DFT results

Task: estimate the r2SCAN+rVV10 on rescaled r2SCAN geometries result for S_i in Al2Pt (space group Fm-3m) (S_Pt plus the kicked-out Pt atom, p_H2S = p_H2 = 1 bar, competing compounds not considered) (remark: not checked against measurements; the lowest interstitial has a host atom off its site, which may take a high barrier to reach; in the undisturbed crystal it would dissolve less, bind to vacancies much more strongly and perhaps move faster; beyond the dilute limit, so only a formal value).
Answer: log₁₀ solubility of S (S/host atomic ratio) at 100 °C 1.4, log₁₀ solubility of S (S/host atomic ratio) at 400 °C 0.0 and log₁₀ solubility of S (S/host atomic ratio) at 800 °C -0.5

Task: estimate the r2SCAN+rVV10 on rescaled r2SCAN geometries result for interstitial S in Pt (space group Fm-3m) (under 1 bar each of H2S and H2, if no compound forms) (remark: not checked against measurements; run without spin, though r2SCAN would give the crystal moments; the small cell strains the interstitial, raising its energy).
Answer: log₁₀ solubility of S (S/host atomic ratio) at 100 °C -38.0, log₁₀ solubility of S (S/host atomic ratio) at 400 °C -22.3 and log₁₀ solubility of S (S/host atomic ratio) at 800 °C -14.8